First-principles data

* Ti2NbSn [P4/mmm], Mo(Ti) center, 1 in 16: HSE06 N(E) within ~0.4 eV of EF 0.588 states/eV per atom
* CeNiAl3Si [Cm]: OFR2 (remark: doubtful: the average over energy may be far from the value at the Fermi level itself, and can even change the other way) N(E) within ~0.4 eV of EF 1.251 states/eV per atom
* YScPd4Sn2(11-20) [R-3m], 4.6 Å film: LDA (remark: doubtful) N(E) within ~0.2 eV of EF 0.421 states/eV per atom
* FrRbMnF6 [F-43m]: r²SCAN largest atomic spin magnetic moment 2.574 μ_B
* Sc2MoGa5(100) [I4mm], 6.1 Å film: HSE06 WF 4.3 eV
* YPt2Al [P63/mmc], (10-10) surface, 11.2 Å film: r²SCAN WF 3.7 eV
* La2PbCl2 [P-3m1]: DD-RSH-CAM calculated largest gap near EF 0.651 eV, calculated electronic gap between occupied and empty levels 0.651 eV
* SrAg2Te2 [P-3m1]: LDA hole effective mass (harmonic mean over directions) 0.172 m0
* Zr3TiSe2Te6 [P2/m]: r2SCAN+D3(BJ) ΔHf -1.1 eV/atom
* MgV4S8(001) [F-43m], 4.9 Å film: HSE06 (remark: doubtful: it includes the strain energy of another functional's geometry) surface energy γ 0.2 J m⁻²
* Zn2SnAs3(010) [Cc], 18.3 Å film: HISS N(E) within ~0.2 eV of EF 0.370 states/eV per atom
* Fe8CoRhPt2 [C2/m]: PBEsol N(E) within ~0.4 eV of EF 0.903 states/eV per atom, spin polarization near the Fermi level -44.67 %, largest atomic spin magnetic moment 2.755 μ_B, alloy formation enthalpy from the Cmmm parent compounds Fe4RhPt and Fe4CoPt -0.044 meV atom⁻¹
* Zr2PtAu3 [P4mm], Mo(Zr) center (next to 6 Au and 4 Pt), 1 in 8: mBEEF N(E) within ~0.4 eV of EF 0.408 states/eV per atom, spin polarization near the Fermi level 9.73 %, net spin magnetization integrated over the cell 1.159 μ_B, largest atomic spin magnetic moment 1.227 μ_B
* Gd2SCl4(001) [C2/c], 6.8 Å film: HISS magnetization M 2.0 Bohr magnetons per atom
* Nb2TiSiC4 [P3m1], Bi(Nb) center (site 2 of 2), 1 in 8: r²SCAN ΔE_sub 4.1 eV
* Y3AsS2 [P-3m1], (11-20) surface, 7.9 Å film: LDA N(E) within ~0.2 eV of EF 0.546 states/eV per atom